When the Ga–vacancy pair in diamond cubic Si (Fd-3m) (charge 0, spin 1/2, about Cs symmetry, nucleus: Si with 3 Si at 2.37 to 2.44 Å, 3.73 Å from the atom with the most spin, mean of 2 alike) is calculated with HSE06 (remark: the isotropic part lacks core polarization), the ²⁹Si isotropic hf coupling (A_xx + A_yy + A_zz)/3 is -58.1 MHz and the ²⁹Si anisotropic HFCC A_aniso (A∥ = A_iso + 2A_aniso) is -4.01 MHz.